Calculated properties

We ran PBEsol on a ScTi$_2$Ga$_4$(101) slab in I4/mmm, #139 (film thickness 16.6 Å) and found that its density of states within about 0.2 eV of the Fermi level is 0.875 states/eV per atom.
We ran PBEsol on a Fe$_3$N$_2$(100) slab in Pnma, #62 (film thickness 11.4 Å) (remark: doubtful) and found that its density of states within about 0.2 eV of the Fermi level is 0.892 states/eV per atom, its spin polarisation near the Fermi level is -16.67 % and its largest spin moment on one atom is 1.843 μB.
When an Au$_3$Ag$_2$In(11-20) slab in P-6m2, #187 (film thickness 7.4 Å) is calculated with HSE12s, the density of states within about 0.2 eV of the Fermi level is 0.285 states/eV per atom.
When the (100) surface of NiAl2 in C2/m (19.2 Å film) is calculated with r2SCAN (remark: doubtful), the density of states within about 0.2 eV of the Fermi level is 0.449 states/eV per atom.
When a Sc$_2$GaTe(110) slab in Cmcm, #63 (film thickness 8.0 Å) is calculated with r2SCAN, the density of states within about 0.2 eV of the Fermi level is 0.876 states/eV per atom.
When a Pt$_2$Ni$_3$Al$_5$(101) slab in P4/mmm, #123 (film thickness 5.8 Å) is calculated with PBEsol (remark: doubtful), the density of states within about 0.2 eV of the Fermi level is 0.543 states/eV per atom.
We ran r2SCAN on AgCu9 in P4/mmm and found that its density of states within about 0.2 eV of the Fermi level is 0.285 states/eV per atom.
When Pd2NiTe6 in C2/m is calculated with PBEsol, the density of states within about 0.2 eV of the Fermi level is 0.519 states/eV per atom.
We ran r2SCAN on a La$_4$AuAg$_2$Ga(10-10) slab in R-3m, #166 (film thickness 6.1 Å) and found that its density of states within about 0.2 eV of the Fermi level is 0.744 states/eV per atom.
We ran HSE06 on a Ti$_2$MoC$_3$(001) slab in Pnma, #62 (film thickness 9.1 Å) and found that its density of states within about 0.2 eV of the Fermi level is 0.310 states/eV per atom.
We ran WC on the (10-10) surface of LaPdSn in P-62m (19.7 Å film) and found that its density of states within about 0.2 eV of the Fermi level is 0.463 states/eV per atom.
When a La$_2$Au$_2$Al(101) slab in P4/mbm, #127 (film thickness 10.8 Å) is calculated with vdW-DF3-opt1, the density of states within about 0.2 eV of the Fermi level is 0.739 states/eV per atom.
When Ca$_3$Pd$_2$Sn$_3$ in C2/m, #12 is calculated with r2SCAN, the density of states within about 0.2 eV of the Fermi level is 0.398 states/eV per atom, the shear modulus (Hill average) is 26.37 GPa, the Young's modulus (Hill average) is 67.47 GPa, the Poisson's ratio (Hill average) is 0.279, the longitudinal speed of sound in a polycrystal is 3.878 km/s and the transverse speed of sound in a polycrystal is 2.146 km/s.
When a thin (110)-oriented layer of RhCu$_4$Al$_5$ (≈9-Å-thick layer, film plane {310} in the underlying cubic frame, outermost Cu exchanged for Ni) is calculated with HSEsol, the density of states within about 0.2 eV of the Fermi level is 0.326 states/eV per atom.
When a Ca$_4$Pd$_2$N(100) slab in I4/mmm, #139 (film thickness 11.7 Å) is calculated with HSE03 (remark: doubtful: the k-mesh, or the interpolation on it, may be too coarse), the density of states within about 0.2 eV of the Fermi level is 0.373 states/eV per atom.
When a Pt(110) slab in I4/mmm, #139 (film thickness 21.3 Å) is calculated with r2SCAN, the density of states within about 0.2 eV of the Fermi level is 1.148 states/eV per atom.
We ran PBEsol on a thin (0001)-oriented layer of V$_3$Ru$_2$Fe$_2$ (around 12 Å in thickness, indices relative to the ordered structure's axes, outermost Fe exchanged for Co) and found that its density of states within about 0.2 eV of the Fermi level is 0.860 states/eV per atom, its spin polarisation near the Fermi level is -8.85 % and its largest spin moment on one atom is 1.748 μB.
We ran LDA on Ni$_2$AuZn in Pmmn, #59 and found that its density of states within about 0.2 eV of the Fermi level is 0.866 states/eV per atom.
When a ScAg$_8$(100) slab in I4/mmm, #139 (film thickness 8.6 Å) is calculated with PBEsol (remark: doubtful), the density of states within about 0.2 eV of the Fermi level is 0.495 states/eV per atom.
We ran r2SCAN+SOC on a Sc$_2$MoGa$_5$(100) slab in I4mm, #107 (film thickness 15.3 Å) and found that its density of states within about 0.2 eV of the Fermi level is 0.450 states/eV per atom.
When an Y$_2$PtTe(11-20) slab in R3m, #160 (film thickness 12.4 Å) is calculated with MVS, the density of states within about 0.2 eV of the Fermi level is 0.313 states/eV per atom.
When CuAl$_5$ in Pmmm, #47 is calculated with LDA, the density of states within about 0.2 eV of the Fermi level is 0.342 states/eV per atom.
When a full-Heusler TiNi$_2$Sn(110) slab (film thickness 6.4 Å) is calculated with r2SCAN, the density of states within about 0.2 eV of the Fermi level is 0.904 states/eV per atom.
When the (100) surface of CoPd3Ni4 in I4/mmm (7.4 Å film) is calculated with PBEsol, the density of states within about 0.2 eV of the Fermi level is 1.454 states/eV per atom, the spin polarisation near the Fermi level is -73.15 % and the largest spin moment on one atom is 2.026 μB.
We ran optB86b-vdW on the (110) surface of NiPS in Pca21 (7.7 Å film) and found that its density of states within about 0.2 eV of the Fermi level is 0.440 states/eV per atom.
We ran HSE06 on a Ti$_3$Ir(110) slab in Fm-3m, #225 (film thickness 4.4 Å) and found that its density of states within about 0.2 eV of the Fermi level is 0.903 states/eV per atom.
We ran rev-vdW-DF2 on an Y$_4$AgZn(101) slab in P4/mmm, #123 (film thickness 10.2 Å) and found that its density of states within about 0.2 eV of the Fermi level is 1.426 states/eV per atom.
When a V$_4$AgTe$_8$(001) slab in F-43m, #216 (film thickness 10.9 Å) is calculated with PBEsol, the density of states within about 0.2 eV of the Fermi level is 0.555 states/eV per atom, the spin polarisation near the Fermi level is 36.53 % and the largest spin moment on one atom is 1.667 μB.
When a Ba$_2$In$_3$Bi$_2$(100) slab in C2/m, #12 (film thickness 5.8 Å) is calculated with PBEsol, the density of states within about 0.2 eV of the Fermi level is 0.383 states/eV per atom.
When LaPtAs in P-6m2 is calculated with PBEsol, the density of states within about 0.2 eV of the Fermi level is 0.382 states/eV per atom, the mean Fermi velocity is 3.598 10⁵ m/s, the shear modulus (Hill average) is 44.39 GPa, the Young's modulus (Hill average) is 117.8 GPa, the elastic constant C11 is 210.4 GPa and the elastic constant C12 is 130.9 GPa.
When a TiMoC(11-20) slab in R3m, #160 (film thickness 9.1 Å) is calculated with r2SCAN (remark: doubtful: the cells may differ in a second way, such as a distortion that only some of them made, so their differences needn't come from the stated change), the density of states within about 0.2 eV of the Fermi level is 0.703 states/eV per atom.
We ran PBEsol on the (311) surface of Fe3Ge in Pm-3m (5.4 Å film) and found that its density of states within about 0.2 eV of the Fermi level is 0.837 states/eV per atom, its spin polarisation near the Fermi level is -41.25 % and its largest spin moment on one atom is 2.662 μB.